We ran r2SCAN+D3(BJ) on intermetallic CuAuIn4 (P4/mmm) (remark: doubtful: it includes the strain energy of another functional's geometry) and found that its excess enthalpy over a mechanical mixture of Fm-3m AuIn2 and Fm-3m CuIn2 is -2.977 meV per atom.